Calculations on tetragonal Nb4V in I4/m with optB88-vdW yield a DOS within ~0.2 eV of EF of 1.605 states/eV per atom.

With BLYP, we obtain for hexagonal BaZrAs2 in P63/mmc a DOS within ~0.2 eV of EF of 0.181 states/eV per atom.

Calculations on tetragonal Zn8Ge in I4/mmm with r²SCAN+rVV10 yield a DOS within ~0.2 eV of EF of 0.270 states/eV per atom.

Calculations on orthorhombic TiNbCo5Pt in Pmm2 with DFT-LDA (remark: doubtful: the average over energy may be far from the value at the Fermi level itself, and can even change the other way) yield a DOS within ~0.2 eV of EF of 0.999 states/eV per atom.

With HSE06 hybrid DFT, we obtain for trigonal TaMo2Si2C5 in P3m1 a DOS within ~0.2 eV of EF of 0.335 states/eV per atom.

Calculations on Sc5PdSi4 in P4/mmm with DFT (PBEsol) (remark: doubtful: the cell's symmetry or starting geometry may have kept it from a lower structure) yield a DOS within ~0.2 eV of EF of 1.008 states/eV per atom.

Calculations on tetragonal BaNi3Si in P4/nmm (on the lattice of BaAu3Si) with r2SCAN meta-GGA yield a DOS within ~0.2 eV of EF of 0.270 states/eV per atom, a DOS spin polarization near EF of -54.74 %, a C11 of 42.98 GPa, a C12 of 16.78 GPa, a C13 of 5.68 GPa and a C33 of -16.14 GPa.

Calculations on tetragonal Ta3Au5 in P4/mmm with r2SCAN meta-GGA yield a DOS within ~0.2 eV of EF of 0.632 states/eV per atom.

Calculations on tetragonal Pd8TeS in P-4 (+3% shear strain between [110] and [001]) with DFT (PBEsol) yield a DOS within ~0.2 eV of EF of 0.467 states/eV per atom, a strain-induced change in total energy of 1.964 meV per atom and a shearing stress (τ) of 1.327 GPa.

With DFT (PBEsol), we obtain for orthorhombic PbSiGe2 in Amm2 (+1.6% uniaxial strain along [100], other dimensions held) a DOS within ~0.2 eV of EF of 0.089 states/eV per atom, a strain-induced change in total energy of 1.828 meV per atom and a uniaxial normal stress (compression negative) of 1.537 GPa.

Calculations on cubic CaAlCl6 in Fm-3m with DFT (PBEsol) yield a DOS within ~0.2 eV of EF of 1.004 states/eV per atom.

With AM05, we obtain for hexagonal Ru6Ge2Si in P-62m a DOS within ~0.2 eV of EF of 1.242 states/eV per atom.